{"formula": "Hf3ZrCN3", "sg": "#25", "case": "neutral interstitial B atom (B_i), vs. pure elements, 32 atoms/cell", "xc": "DFT (PBEsol)", "remark": "doubtful", "formation energy E_f [eV]": 4.0}
{"formula": "SnGe3Si2N8", "sg": "Pm", "case": "neutral N vacancy (site 4 of 8), 28-atom cell, from the pure elements", "xc": "DFT (PBE)", "remark": "doubtful: it includes the strain energy of another functional's geometry", "formation energy E_f [eV]": 1.0}
{"formula": "In3GaN4", "sg": "P3m1", "case": "neutral In vacancy (site 2 of 3), 32-atom cell, from the pure elements", "xc": "DFT (PBE)", "formation energy E_f [eV]": 5.8}
{"formula": "Sr2SnS4", "sg": "#40", "case": "neutral S on the Sn site (SSn), vs. pure elements, 28 atoms/cell", "xc": "DFT (PBEsol)", "remark": "doubtful: it includes the strain energy of another functional's geometry", "formation energy E_f [eV]": 2.7}
{"formula": "ZnSiAs2 (zinc silicon arsenide)", "sg": "#24", "case": "neutral Zn vacancy (VZn), -1% biaxial strain in the (100) plane of the ordered structure, 32-atom supercell, referenced to the pure elements", "xc": "PET-OMat-S (machine-learned potential)", "formation energy E_f [eV]": 1.7}
{"formula": "ordered Ge0.25Si0.75", "sg": "#10", "case": "neutral Si vacancy (VSi) (next to 2 Ge and 2 Si), Si-rich case, periodic cell with 32 atoms", "xc": "DFT-LDA", "remark": "doubtful: it includes the strain energy of another functional's geometry", "formation energy E_f [eV]": 3.3}
{"formula": "HfZrTaSe6", "case": "neutral Se vacancy (VSe) (next to 1 Hf and 2 Zr) in a sheet, vs. pure elements, 27 atoms/cell", "xc": "r2SCAN meta-GGA", "formation energy E_f [eV]": 3.0}
{"formula": "Ta6CN2", "sg": "P312", "case": "neutral N vacancy (site 1 of 2), 27-atom cell, from the pure elements", "xc": "revTPSS", "remark": "doubtful: it includes the strain energy of another functional's geometry", "formation energy E_f [eV]": 3.8}
{"formula": "TaSnS4", "sg": "#164", "case": "neutral interstitial H atom (H_i), vs. pure elements, 24 atoms/cell", "xc": "PBE+D3(BJ)", "formation energy E_f [eV]": 0.8}
{"formula": "Cd3Zn3S5Se", "sg": "P3m1", "case": "neutral Zn-on-Cd antisite (site 3 of 3), 36-atom cell, from the pure elements", "xc": "DFT-LDA", "formation energy E_f [eV]": -0.6}
{"formula": "Zn2SSe", "sg": "P-4m2", "case": "neutral Zn vacancy, 32-atom cell, from the pure elements", "xc": "MACE-MPA-0+D3(BJ) (machine-learned potential)", "formation energy E_f [eV]": 2.8}
{"formula": "ZrNbC2", "sg": "#166", "case": "neutral interstitial N atom (N_i), vs. pure elements, 28 atoms/cell", "xc": "MACE-MPA-0 (machine-learned potential)", "formation energy E_f [eV]": 2.6}
{"formula": "In4AlAs2Sb3", "sg": "#8", "case": "neutral Al interstitial (Al_i), vs. pure elements, 30 atoms/cell", "xc": "SevenNet-0 (machine-learned potential)", "formation energy E_f [eV]": 1.4}
{"formula": "TiSi2O6", "sg": "C2", "case": "neutral Si-on-Ti antisite, 36-atom cell, from the pure elements", "xc": "SevenNet-l3i5+D3(BJ) (machine-learned potential)", "formation energy E_f [eV]": 0.4}
{"formula": "AgCuPO4", "sg": "P21/c", "case": "neutral Ag vacancy, 28-atom cell, from the pure elements", "xc": "PET-OMat-S (machine-learned potential)", "formation energy E_f [eV]": 0.7}
{"formula": "NiAs-type nickel(II) telluride", "case": "neutral Te on the Ni site (TeNi), Te-rich chemical potentials, 32 atoms per supercell, biaxial ε_∥ = +0.5% in (0001)", "xc": "r2SCAN meta-GGA", "formation energy E_f [eV]": 3.2}
{"formula": "Re2C", "sg": "#194", "case": "neutral Re vacancy (VRe), C-rich case, periodic cell with 24 atoms", "xc": "r2SCAN meta-GGA", "formation energy E_f [eV]": 4.5}
{"formula": "TaVC", "sg": "#156", "case": "neutral Ta on the vanadium site (Ta_V), vs. pure elements, 27 atoms/cell", "xc": "MACE-MPA-0 (machine-learned potential)", "formation energy E_f [eV]": -0.1}
{"formula": "zinc-blende indium antimonide", "case": "neutral In vacancy (VIn), Sb-rich case, periodic cell with 32 atoms", "xc": "DFT-LDA", "remark": "doubtful", "formation energy E_f [eV]": 2.1}
{"formula": "Ga4SbAs3", "sg": "P-43m", "case": "neutral Ga vacancy, 32-atom cell, from the pure elements", "xc": "DFT (PBEsol)", "remark": "doubtful: it includes the strain energy of another functional's geometry", "formation energy E_f [eV]": 2.9}
{"formula": "Si4GeC3", "sg": "#215", "case": "neutral C vacancy (VC), vs. pure elements, 32 atoms/cell", "xc": "DFT (PBEsol)", "formation energy E_f [eV]": -0.9}
{"formula": "2H-silicon carbide", "sg": "#186", "case": "neutral C on the Si site (CSi), Si-rich case, periodic cell with 36 atoms", "xc": "PET-OMAD-S (machine-learned potential)", "formation energy E_f [eV]": 4.1}
{"formula": "W3MoSe8", "sg": "P-6m2", "case": "neutral Se vacancy (site 2 of 4), 36-atom cell, from the pure elements", "xc": "vdW-DF-cx", "remark": "doubtful: it includes the strain energy of another functional's geometry", "formation energy E_f [eV]": 3.1}
{"formula": "Si2C3", "sg": "#119", "case": "neutral interstitial He atom (He_i), C-rich case, periodic cell with 50 atoms", "xc": "SevenNet-l3i5 (machine-learned potential)", "formation energy E_f [eV]": 3.5}